Simulation summary

formula & functional & result \\
\hline
cubic HfO2(110)/tetragonal Ga2AsP(100) [zincblende (110)] heterojunction & r²SCAN+rVV10 with HSE06 band edges & valence band offset of HfO2 with respect to Ga2AsP -2.80 eV; conduction band offset of HfO2 with respect to Ga2AsP 0.875 eV \\
Ti(0001)/CaF2(111) (fluorite structure) interface & r²SCAN+rVV10 & interfacial separation 2.29 Å \\
2D heterostructure Bi2Te3/SnSe2 & r²SCAN+rVV10 with HSE06 band edges & conduction band offset of Bi2Te3 with respect to SnSe2 -0.0616 eV \\
hexagonal BaAg5(10-10) covered by tetragonal Mo3B2(201) & r²SCAN+rVV10 & interfacial work of separation 2.47 J/m^2; d_min (film–substrate) 2.38 Å; Φ(Mo3B2) − Φ(BaAg5) 0.576 eV \\